compound & system & method & remark & work function [eV] \\
\hline
HfSe$_{2}$ & free-standing 2D crystal, in the HfS$_{2}$ lattice & RPBE+SOC & doubtful & 4.9 \\
AuBiSnTe$_{4}$ & free-standing 2D crystal & PW91 & doubtful & 4.8 \\
Sn$_{2}$VS$_{6}$ & free-standing 2D crystal, biaxial strain ε$_{∥}$ = -1% & PBE & doubtful & 5.8 \\
VZrHfSe$_{6}$ & free-standing 2D crystal & PBEsol & doubtful & 5.5 \\
Mn$_{2}$AsPTe$_{6}$ & free-standing 2D crystal & LDA & doubtful & 4.6 \\
ordered MoS$_{0.25}$Te$_{1.75}$ & free-standing 2D crystal & r2SCAN & doubtful & 4.6 \\
ZrHfSe$_{2}$Te$_{2}$ & free-standing 2D crystal, uniaxial Δa/a$_{0}$ = +1%, with a the shortest lattice vector & PBE & - & 5.0 \\
SnCdSeTe & sheet & rev-vdW-DF2 & doubtful & 4.6 \\
FeMnSSe & free-standing 2D crystal, uniaxial ΔL/L$_{0}$ = +1.2% along the in-plane direction orthogonal to a shortest lattice vector & PBEsol & doubtful & 4.5 \\
ordered W$_{0.5}$Mo$_{0.5}$S$_{3}$ & free-standing 2D crystal & PBE & doubtful & 5.2 \\
TaSe$_{2}$ & free-standing 2D crystal & PW91 & - & 5.5 \\
MoNbSe$_{2}$Te$_{2}$ & free-standing 2D crystal & r2SCAN+rVV10 & doubtful & 5.2 \\
Hf3TaS6Se2 & sheet, +6% biaxial strain in its plane & PBE & - & 5.2 \\
HfSTe & free-standing 2D crystal & PBEsol & - & 5.3 \\
HfTe$_{2}$ & free-standing 2D crystal, biaxial strain ε$_{∥}$ = +2% & PW91 & doubtful & 4.8 \\
NbTaPdS$_{6}$ & free-standing 2D crystal & PBE & - & 5.5 \\
CeTe$_{3}$ & free-standing 2D crystal, biaxial strain ε$_{∥}$ = +1% & PBE & - & 4.7 \\
Re2S3Se & sheet & PBEsol+SOC & doubtful & 4.3 \\
CuGaAsCl & sheet, on the lattice of CuScAsCl & LDA & doubtful & 4.3 \\
SnGeS$_{2}$TeSe & free-standing 2D crystal, uniaxial ΔL/L$_{0}$ = +1% along the in-plane direction orthogonal to a shortest lattice vector & PBE+rVV10L & - & 5.3 \\
WTe$_{2}$ & free-standing 2D crystal & revPBE & - & 4.3 \\
ZrTi3Te4P2 & sheet, +3% biaxial strain in its plane & PBE & - & 5.1 \\
MoZrTaS$_6$ & free-standing 2D crystal, on the lattice of MoZrTaSe6 & PBE & - & 5.5 \\
SnSiTe & free-standing 2D crystal & PBEsol & doubtful & 4.8 \\
NbTe$_{4}$W & sheet, +3% in-plane uniaxial strain perpendicular to the shortest lattice vector, other dimensions fixed & PW91 & - & 5.0 \\
InBiSe$_{3}$ & free-standing 2D crystal & PW91 & doubtful & 6.0 \\
MoVTe$_{4}$ & free-standing 2D crystal & r2SCAN & doubtful & 4.9 \\
ZrTiTe4 & sheet, -3% biaxial strain in its plane & PBEsol & - & 4.8 \\
HfMo2Se5Te & sheet & PBE & - & 5.0 \\
ReMo$_{2}$S$_{3}$Se$_{3}$ & free-standing 2D crystal & PBE & doubtful & 4.0 \\
SnZrSe$_{4}$ & free-standing 2D crystal & r2SCAN & - & 6.0 \\
GeSc$_{2}$SeTe$_{3}$ & free-standing 2D crystal & r2SCAN & doubtful & 5.0 \\